First-principles data

1. non-crystalline InGaZnO4 formed by cooling at 270 kelvin per picosecond, Ga atom (neighbours O at 1.83, 1.86 and 1.86 Å; H at 1.63 Å; nearest metal Zn at 2.90 Å; 1.63 Å from the defect) at an O vacancy holding one H (charge +1; as H on metal; the missing O was bonded to 2 In, 1 Ga and 1 Zn; nearest metals Ga at 1.8 Å, In at 2.2 Å, In at 2.3 Å, Zn at 2.4 Å and In at 3.6 Å): DFT (r2SCAN) (remark: such values missed their lab check; a learned potential made the glass) ⁷¹Ga quadrupolar coupling constant C_Q 14.8 MHz, η (EFG) 0.57